PbZnSeTe [R3m] was studied in SevenNet-l3i5 (machine-learned potential), where its volume equals 30 Å³/atom. Within PBEsol, Sn3HfO8 [Fmm2] (at p = 3 GPa) is found to have a volume of 28 Å³/atom.